Simulation summary

Task: estimate the r²SCAN+rVV10 result for AgLaS2SeSr in Cmcm.
Answer: cell volume per atom 25.9 Å³ per atom

Task: estimate the DFT-r2SCAN result for SrCoN3 in C2/m (remark: With all its spins parallel, the crystal lies 80 meV per spin above this order in r2SCAN, which is far less than in the model. So its spins don't follow the model, and none of these values can be relied on).
Answer: mean Co spin moment together with the spin it induces in its surroundings 0.62 μB

Task: estimate the DFT-r2SCAN result for Ba6H8S in R-3.
Answer: N_5d(E_F) of Ba in states/(eV·Ba atom) 0.24, N_1s(E_F) of H in states/(eV·H atom) 0.003 and N_3p(E_F) of S in states/(eV·S atom) 0.013

Task: estimate the DFT-r2SCAN result for Cu5Pd6V in Cmmm.
Answer: average net Bader charge per V atom 1.31 e, average net Bader charge per Pd atom -0.38 e and average net Bader charge per Cu atom 0.20 e

Q: What does DFT-r2SCAN give for RhTi5Zn4 in P4/mmm?
A: The magnetic moment is 0.00 μB per atom.

Q: What does DFT-r2SCAN give for GeTa5 in Cmmm?
A: The average net Bader charge per Ta atom is 0.22 e and the average net Bader charge per Ge atom is -1.09 e.

Q: What does DFT-r2SCAN give for Ca5MnS6 in C2/m?
A: The electron effective mass is 0.56 m0.

Q: What does r²SCAN+U give for Mo5O8Sn in P21/c?
A: The effective electron mass at 7° to the c direction is 3.2 m0, the effective electron mass in the b direction is 11 m0 and the m_e* at 7° from the (100) plane normal is 16 m0.